DFT results

Compound; Case; Method; Remark; Result
bare Pt(111) slab; one impact of a neutral 14.3 eV Xe atom, snapshot at maximum force on the projectile, 45° off normal, 0 K slab, initial line of flight 0.44 and 1.89 Å from two outermost-layer Pt atoms; r²SCAN molecular dynamics; one trajectory, not a mean; "F_projectile 26.2 eV/Å; internuclear distance between the projectile and the closest Pt atom 1.96 Å; depth of the projectile relative to the highest host atom (positive below, negative above) -1.58 Å; projectile KE 4.51 eV"
dimerized Si(100) (2×1) with a single H chemisorbed on every dimer atom; one impact of a neutral 25 eV Ar atom, incident along the normal, aimed at a point 0.1 Å from the middle of the widest gap between the top atoms, on a line that passes 1.91 Å from Si 1.2 Å below the top and 0.15 Å from Si 2.5 Å below the top, slab at 0 K, at the moment of the greatest force on the projectile; r²SCAN molecular dynamics; one trajectory, not a mean; "F_projectile 26.6 eV/Å; internuclear distance between the projectile and the closest Si atom 1.60 Å; projectile KE 6.29 eV"
bare W(100); one impact of a neutral 25 eV He atom, incident along the normal, on a line that passes 1.36 Å from W at the top and 1.23 Å from W 1.5 Å below the top, slab at 0 K, at the moment of the greatest force on the projectile; r²SCAN molecular dynamics; one trajectory, not a mean; "F_projectile 52.2 eV/Å; internuclear distance between the projectile and the closest W atom 1.12 Å; projectile KE 8.16 eV"